DFT results

Within r2SCAN, Ge16O in Cm (no spin) is found to have a crystallographic density Dx of 5.18 g cm⁻³ and an E_coh per atom of 3.90 eV/atom.
CuTaO3 in R-3 was studied in r2SCAN, where its crystallographic density Dx equals 8.40 g cm⁻³, its decomposition energy (negative if stable) equals 146 meV per atom and its E_coh per atom equals 6.25 eV/atom.